formula  symmetry  functional  lowest optical phonon at the zone centre (negative if imaginary) [cm⁻¹]
Pb₂CdSn₃Se₆  C2/m, no. 12  PET-MAD-S 1.6 (machine-learned potential)  -27.70
CuPt  P4/mmm, no. 123  HSE06  157.4